Q: What does PBEsol on HSE06 geometries give for Mn on the Si site in zinc-blende Si0.5Ge0.5 (ordered alloy, 0 charge state, total spin 3/2, near-C3v symmetry) (remark: may be spin-contaminated; sensitive to the k-mesh)?
A: The net spin magnetization summed over all Ge sites is -0.48 electrons, the net spin magnetization summed over all Mn sites is 3.69 electrons and the net spin magnetization summed over all Si sites is -0.21 electrons.

Q: What does HSE06 on r2SCAN geometries give for the recoil ejection of O from the surface of rearranged form of fluorinated β-Ga2O3(010), with terminal F and bridging F (recoil of an O lying 1.75 Å below the topmost atom (3 O-Ga bonds to the surface) at 25° to the outward normal, random open azimuth, 1.37 nm² supercell at 0 K) (remark: not checked against measurements)?
A: The unrelaxed removal energy of neutral O (all atoms fixed) is 7.76 eV.

Q: What does RPBE ΔSCF on r2SCAN+rVV10 geometries give for a C atom (bonded to H, 2 C and Mo, and to W of the surface; C-C 1.45 to 1.53 Å, C-Mo 2.32 Å, C-surface W 2.33 Å) of intact adsorbed Mo(C6H6)2 on clean (110) surface of tungsten (adsorption density 0.88 nm⁻²) (remark: its lab check passed, but had no case like this; partly dissociated, with a bond stretched by over 18%)?
A: The C 1s core-level binding energy relative to E_F (calibrated against one experimental peak) is 284.31 eV.

Q: What does HISS give for a Si dangling bond (backed by three Si) near the interface of HfO2 on Si(001) (0.7 Å into the Si from interface 2, the lower (001) face of Si against HfO2, total charge 0, reaction: Si• + H2S → Si-SH + H) (remark: one path at one site in one model; a route with other bond changes is lower; the released atom ends up bonded, not free; the reactants have a lower arrangement; not checked against measurements)?
A: The energy barrier from the initial state to the transition state is 0.24 eV.

Q: What does r2SCAN+rVV10 give for the band of the antisymmetric stretch of H bonded to Ru and Si (mixed with the symmetric stretch of H bonded to Ru and Si; 2 modes per cell) at the reacting site after the step SiH3(NiPr2) → SiH3* + NiPr2* on clean (0001) surface of ruthenium (1.0 nm² per periodic cell) (remark: the product may have lower forms)?
A: The weight of the assigned motion in the band is 50 %.

Q: What does r²SCAN give for La-P co-doped m-HfO2 (P21/c), 6.25 cat% La and 6.25 cat% P (0 GPa, Hf28La2P2O64 quasirandom supercell, single configuration)?
A: The mean static dielectric constant at fixed strain is 19.4, the lowest principal static dielectric constant at constant strain is 15.8, the intermediate principal low-frequency dielectric constant at constant strain, ionic plus electronic is 18.0 and the largest principal static dielectric constant at fixed strain is 24.3.

Q: What does TASK on r2SCAN geometries give for lead-doped P6₃mc GaN with 1.39% substitution on the gallium sublattice (6.1×10²⁰ dopant atoms/cm³) (neutral dopants in a periodic supercell, undoped r2SCAN lattice parameters, without SOC) (remark: not checked against measurements; one dopant per cell can't show mixed charge states)?
A: The free carriers per dopant in the host bands is 0.00.

Q: What does r²SCAN give for an O atom (bonded to 2 In and 1 Ga; 3.19 Å from the defect) at an O vacancy holding two H (charge +2; as one H on metal and a hydroxyl; the missing O was bonded to 3 In and 1 Zn; nearest metals In at 2.1 Å, In at 2.2 Å, Zn at 2.7 Å, In at 2.7 Å and Zn at 2.9 Å) in amorphous In-Ga-Zn oxide (In:Ga:Zn = 3:1:1) (remark: such values missed their lab check; a learned potential made the glass)?
A: The ¹⁷O C_Q is 5.40 MHz and the η_Q is 0.32.

Task: estimate the r²SCAN result for a complex of Na on the Sn site and a H interstitial defect in tetragonal tin monoxide (charge 0, C1 symmetry, local vibrational mode: the highest of 3, mainly a stretch of O-H) (remark: the neighbours' giving way would lower it by roughly 1%).
Answer: anharmonic fundamental frequency in the independent-mode approximation 3116 1/cm, anharmonic first-overtone frequency 5944 1/cm, anharmonic v = 0 → 1 transition wavenumber on deuteration (H → D) 2322 1/cm, frequency ratio r = ω_H/ω_D including anharmonicity 1.342 and anharmonic frequency shift relative to the harmonic value -7.7 %

Q: What does RPBE//rev-vdW-DF2 give for adsorbed CH2CHCC on Si–Ti-terminated C54-TiSi2(131) (lattice constants ordered a < b < c) (remark: the same calculation in rev-vdW-DF2 missed its lab check)?
A: The energy of formation from CH4(g) and H2(g) is 5.28 eV.

Task: estimate the r2SCAN on HSE06 geometries result for Cr on the Zr site in monoclinic zirconia in P21/c, no. 14 (charge -2, spin 2, about C1 symmetry, nucleus: Zr with 7 O at 2.05 to 2.32 Å, 3.52 Å from the atom with the most spin) (remark: hardly checked against measurements for such a metal; the isotropic part lacks core polarization; in a test radical the isotropic part was over 25% off the all-electron value).
Answer: ⁹¹Zr dipolar hyperfine term T (A∥ = a_iso + 2T) -0.17 MHz

Q: What does harmonic transition-state theory on rev-vdW-DF2 give for SiCl4* → SiCl3* + Cl* over Si-terminated NbSi2(10-12) in the presence of 3.3 N(CH3)2 per nm² (slab cell with a surface area of 1.53 nm²) (remark: this method missed its lab check on clean surfaces' barriers; the search may have missed a lower arrangement of the layer; may be too fast, as any rise to the separated fragments isn't counted)?
A: The log10 k_fwd (s⁻¹) at 200 °C is 2.4, the log10 k_fwd (s⁻¹) at 300 °C is 4.1, the log10 k_fwd (s⁻¹) at 400 °C is 5.3 and the common logarithm of the reaction probability per surface collision from the gas phase at 300 °C, layer blocking not included is -8.0.

Task: estimate the r2SCAN molecular dynamics result for one impact of a neutral 50 eV Ar atom on fluorinated monoclinic HfO2(-111), with 18.3 F per nm², after adding 6.1 HF per nm² (incident along the normal, on a line that passes 1.12 Å from H 2.2 Å below the top and 0.58 Å from O 2.9 Å below the top, slab at 0 K, depths below the host's highest atom, negative above it) (remark: one trajectory, not a mean).
Answer: projectile depth in the 26 fs snapshot 0.40 Å, projectile depth in the 30.2 fs snapshot 1.05 Å, projectile depth in the 44.6 fs snapshot 2.49 Å, projectile depth in the 51.6 fs snapshot 2.76 Å, projectile depth in the 109.9 fs snapshot 3.54 Å and projectile depth in the 220.5 fs snapshot 1.56 Å

Task: estimate the LAK on r2SCAN geometries result for an O atom (bonded to 3 Ga; 3.18 Å from the defect) at an O vacancy (charge 0; the missing O was bonded to 2 Ga and 1 Zn; nearest metals Ga at 1.6 Å, Ga at 1.7 Å, Zn at 2.6 Å, Ga at 3.0 Å and Ga at 3.3 Å) in amorphous Ga-Zn oxide (Ga:Zn = 5:1) (remark: such values missed their lab check; a learned potential made the glass).
Answer: ¹⁷O C_Q 4.00 MHz

Q: What does r²SCAN give for an O atom (bonded to 3 In; 3.80 Å from the defect) at an O vacancy (charge 0; the missing O was bonded to 4 In; nearest metals In at 1.8 Å, In at 2.0 Å, In at 2.4 Å, In at 2.7 Å and In at 3.6 Å) in amorphous indium gallium zinc oxide with an atomic ratio of In:Ga:Zn = 4:1:1 (remark: not checked against measurements; a learned potential made the glass; it may ionize in a larger cell; with the core hole its sign may differ)?
A: The initial-state O 1s core-level binding energy shift relative to the O average in the defect-free film is -0.26 eV and the initial-state ΔBE(O 1s) vs. the same atom without the defect is -0.07 eV.

Task: estimate the HSE06 on r2SCAN geometries result for an O atom (bonded to 1 In and 2 Ga; 3.37 Å from the defect) at an O vacancy (charge 0; the missing O was bonded to 1 In and 2 Ga; nearest metals Ga at 1.6 Å, Ga at 2.1 Å, In at 2.2 Å, Ga at 3.0 Å and Ga at 3.3 Å) in a-In-Ga-O (cation ratio In:Ga = 1:5) (remark: such values missed their lab check; a learned potential made the glass).
Answer: ¹⁷O C_Q 5.23 MHz

Task: estimate the PBEsol on HSE06 geometries result for Si on the Y site in cubic yttrium oxide in Ia-3, no. 206 (charge +2, spin 1/2, on the Y site with 6 O at a mean 2.28 Å, about C1 symmetry, nucleus: Y with 6 O at 2.19 to 2.43 Å, 2.31 Å from the atom with the most spin) (remark: the isotropic part lacks core polarization).
Answer: isotropic HFCC of ⁸⁹Y 3.59 MHz and anisotropic ⁸⁹Y hyperfine parameter b (A∥ = a + 2b) 0.12 MHz

Task: estimate the HSE06 on r2SCAN geometries result for an O atom (bonded to 1 Ga and 2 Zn; 2.98 Å from the defect) (the lower in coupling of 2 such) at an O vacancy with one H 4.0 Å away (charge -1; as H on metal; the missing O was bonded to 1 Ga and 2 Zn; the metals nearest to the vacant site are Zn at 1.4 Å, Zn at 1.7 Å, Ga at 2.1 Å, Ga at 3.1 Å and Zn at 3.2 Å) in a-Ga-Zn-O (cation ratio Ga:Zn = 1:2) (remark: such values missed their lab check; a learned potential made the glass; metals trap two of the electrons, and in HSE06 such forms are almost never as stable as charge +1).
Answer: ¹⁷O C_Q -3.84 MHz

Task: estimate the r2SCAN+rVV10 result for a free-standing (110) film of 6 cation layers cut from rutile (P42/mnm) TiO2 (2×1 cell, bare, doped with 1 Sr for Ti and 1 O vacancy per 38 Å² cell, dopants in the outermost cation layer) (remark: not checked against measurements; the k-mesh can miss a band edge).
Answer: ionisation energy I for the face near the dopant sites 6.49 eV, ionization energy at the surface far from the dopants 7.64 eV, electron affinity of the surface near the dopants 4.22 eV, electron affinity E_ea of the film face away from the dopants 5.37 eV and calculated energy band gap (counting any surface states) 2.27 eV

Q: What does optB88-vdW//rev-vdW-DF2 give for the reaction Si2Cl6* → 2 SiCl3* on Ni/Si-terminated NiSi(111) precovered with 1.9 Me-amd per nm² (1.54 nm² cell, Me-amd: N,N'-dimethylacetamidinate) (remark: the same calculation in rev-vdW-DF2 missed its lab check on clean surfaces' barriers; the search may have missed a lower arrangement of the layer; only an estimate, as no saddle converged; the clean surface's cell may differ in width; the clean surface's value is doubtful)?
A: The E_TS(covered) − E_TS(clean), both relative to the gas phase is -0.31 eV.

Q: What does ωB97M-V//ωB97X-D3(BJ) give for the product complex for the gas-phase ligand-exchange reaction In(CH3)2F + Al(CH3)3 → In(CH3)3 + Al(CH3)2F (S = 0) (remark: not checked against measurements)?
A: The enthalpy minus the summed enthalpies of the isolated reactants, all at 298 K is -162.8 kJ mol⁻¹.

Q: What does DD-r2SCAN give for a complex of Ag on the Zn site and Sn on the Zn site in zinc oxide (most favourable atomic arrangement for each defect charge) (remark: not checked against measurements)?
A: The Ω_rel for q = +1 with E_F at the valence-band maximum is 17.5 Å3, the relaxation volume at charge +1, Fermi level at the bottom of the conduction band is 20.0 Å3, the change in formation energy per unit tensile biaxial strain in the (001) plane for charge state +1 with the Fermi level at the valence band maximum is -274 meV/%, the strain derivative of the defect formation energy for uniaxial stress along [100] (tensile strain positive), charge state +1, E_F at the VBM, minimum over defect orientations is -84 meV/% and the strain coefficient of the formation energy (tension positive) for uniaxial loading along [100] with free lateral relaxation, most positive over orientations, charge +1, Fermi level at E_V is -70 meV/%.

Q: What does HISS give for interstitial oxygen in amorphous indium gallium zinc oxide (In:Ga:Zn = 4:2:3) (site hosting a peroxo group at defect charge 0, one O having Zn and In neighbors at 1.91 and 2.18 Å respectively, its partner three In at 2.22, 2.28 and 2.31 Å) (remark: a learned potential made the glass; not checked against measurements, and a related check on crystals missed; a single hole may be bound too weakly; one site in one model; a lower form of another sort isn't counted)?
A: The effective U parameter (correlation energy) is -0.75 eV.

Q: What does PBEsol give for the band of the symmetric N-H stretch of weakly hydrogen-bonded NH2 bonded to Ga and Hf (one mode per cell) at the reacting site after the step N-H* + HfCl4 → N-HfCl3* + HCl on GaN(10-10), with one NH2 on each top Ga and one H on each top N (1.0 nm² cell) (remark: the product may have lower forms)?
A: The harm. freq. is 3311 1/cm.